{"formula": "amorphous multicomponent oxide with In, Ga and Zn cations in a mole ratio of 2:1:1", "case": "In atom (bonded to 5 O; to 6 O without the defect; 2.64 Å from the defect) at an O vacancy holding two H (charge +2; as one H on metal and a hydroxyl; the missing O was bonded to 2 In and 2 Zn; nearest metals Zn at 1.9 Å, In at 2.2 Å, In at 2.2 Å, Zn at 2.6 Å and Zn at 3.5 Å)", "xc": "DFT (r2SCAN)", "remark": "such values missed their lab check, which had only other elements; a learned potential made the glass", "quadrupole coupling C_Q of ¹¹⁵In [MHz]": 288, "field-gradient asymmetry η": 0.02}
{"formula": "a-InGaZnO4 (cooling rate 270 K/ps)", "case": "In atom (bonded to 6 O; 3.85 Å from the defect) at an O vacancy holding one H (charge +1; as H on metal; the missing O was bonded to 1 In and 3 Zn; nearest metals Zn at 1.9 Å, Zn at 2.3 Å, In at 2.6 Å, Zn at 2.9 Å and Ga at 3.2 Å)", "xc": "HSE06 on r²SCAN geometries", "remark": "such values missed their lab check, which had only other elements; a learned potential made the glass; includes a lasting rearrangement of the glass", "quadrupole coupling C_Q of ¹¹⁵In [MHz]": 267}
{"formula": "amorphous In-Ga-Zn oxide (In:Ga:Zn = 2:2:1)", "case": "In atom (bonded to 4 O at 2.05 to 2.20 Å), defect-free, quenched sample 7", "xc": "LAK on r²SCAN geometries", "remark": "such values missed their lab check, which had only other elements; a learned potential made the glass", "quadrupole coupling C_Q of ¹¹⁵In [MHz]": 297}
{"formula": "amorphous multicomponent oxide with In, Ga and Zn cations in a mole ratio of 10:1:1", "case": "In atom (bonded to 4 O; to 5 O without the defect; 2.31 Å from the defect) at an O vacancy holding one H (charge +1; as H on metal; the missing O was bonded to 3 In; nearest metals In at 1.8 Å, In at 2.2 Å, In at 2.3 Å, In at 3.2 Å and In at 3.6 Å)", "xc": "HSE06 on r²SCAN geometries", "remark": "such values missed their lab check, which had only other elements; a learned potential made the glass", "quadrupole coupling C_Q of ¹¹⁵In [MHz]": -310}
{"formula": "amorphous In-Zn oxide (In:Zn = 2:1)", "case": "In atom (bonded to 5 O; 3.90 Å from the defect) at an O vacancy holding one H (charge +1; as H on metal; the missing O was bonded to 4 In; nearest metals In at 2.1 Å, In at 2.2 Å, In at 2.6 Å, In at 3.0 Å and In at 3.5 Å)", "xc": "HSE06 on r²SCAN geometries", "remark": "such values missed their lab check, which had only other elements; a learned potential made the glass", "quadrupole coupling C_Q of ¹¹⁵In [MHz]": -120}
{"formula": "amorphous indium gallium oxide with an atomic In:Ga ratio of 3:1", "case": "In atom (bonded to 5 O; 3.95 Å from the defect) at interstitial H (charge -1; as H on metal; nearest metals In at 1.8 Å, In at 2.1 Å, In at 3.1 Å, In at 3.5 Å and In at 3.7 Å)", "xc": "LAK on r²SCAN geometries", "remark": "such values missed their lab check, which had only other elements; a learned potential made the glass; usually not the lowest form at this charge", "quadrupole coupling C_Q of ¹¹⁵In [MHz]": 234}
{"formula": "amorphous indium gallium oxide with an atomic In:Ga ratio of 1:1", "case": "In atom (bonded to 5 O; to 6 O without the defect; 2.40 Å from the defect) at an O vacancy holding one H (charge +1; as H on metal; the missing O was bonded to 3 In and 1 Ga; nearest metals Ga at 1.8 Å, In at 2.3 Å, In at 2.4 Å, Ga at 3.2 Å and In at 3.3 Å)", "xc": "HSE06 on r²SCAN geometries", "remark": "such values missed their lab check, which had only other elements; a learned potential made the glass", "quadrupole coupling C_Q of ¹¹⁵In [MHz]": -141}
{"formula": "amorphous multicomponent oxide with In, Ga and Zn cations in a mole ratio of 3:1:2", "case": "In atom (bonded to 6 O; 2.64 Å from the defect) at interstitial H (charge -1; as a hydroxyl; nearest metals Zn at 2.3 Å, Zn at 2.5 Å, In at 2.6 Å, In at 2.6 Å and In at 2.9 Å)", "xc": "DFT (r2SCAN)", "remark": "such values missed their lab check, which had only other elements; a learned potential made the glass; it may ionize in a larger cell; metals trap two of the electrons, and in HSE06 such forms are almost never as stable as charge +1", "quadrupole coupling C_Q of ¹¹⁵In [MHz]": 133, "field-gradient asymmetry η": 0.18}